Simulation summary

Pt₂Si (P31m), substitutional Ir on the Pt site (11-fold site), 1 in 18 | rev-vdW-DF2 (remark: doubtful: it includes the strain energy of another functional's geometry) | ΔE_sub 0.62 eV
Ir₆FeMo (P4/mmm), substitutional W on the Mo site, 1 in 4 | PET-OMat-S (machine-learned potential) (remark: not the ground state) | ΔE_sub -0.06 eV
In3AlAs2Sb2 (R3m), Ga substituting for In (next to 1 As and 3 Sb), 1 in 12 | MS1 (remark: doubtful: it includes the strain energy of another functional's geometry) | ΔE_sub -0.21 eV
BiSc₂SbTe₆ (P1), substitutional Cd on the Sc site (site 2 of 2), 1 in 6 | HSE06+D3(BJ) (remark: doubtful: it includes the strain energy of another functional's geometry) | ΔE_sub 3.43 eV
1T-PtSe₂, substitutional Au on the Pt site, 1 in 9 | SCAN+rVV10 | ΔE_sub 1.92 eV
GaCoCr₄S₈ (F4̄3m), substitutional P on the S site (next to 1 Co and 3 Cr), 1 in 32 | r2SCAN | ΔE_sub 0.70 eV
WC-type RuB, substitutional In on the Ru site, 1 in 18 | r2SCAN (remark: doubtful) | ΔE_sub 4.04 eV
ZrHf₃Se₅Te₃ (P1), substitutional Ti on the Hf site (next to 4 Se and 2 Te), 1 in 6 | HSE06+D3(BJ) | ΔE_sub 0.83 eV
Pd₃Nb₁₃ (Amm2), substitutional Mo on the Nb site (site 5 of 7), 1 in 26 | HSE06 | ΔE_sub 0.23 eV
Ni₈Fe₃Mn (F222), substitutional Mo on the Fe site (next to 12 Ni), 1 in 9 | PBEsol | ΔE_sub 0.10 eV
RbH₃O₂ (Cc), substitutional P on the O site (3-fold site), 1 in 12 | MS1 (remark: doubtful: it includes the strain energy of another functional's geometry) | ΔE_sub 4.66 eV
TaZr₃Si₂ (Fmm2), substitutional W on the Ta site, 1 in 6 | TM (remark: doubtful: it includes the strain energy of another functional's geometry) | ΔE_sub 0.75 eV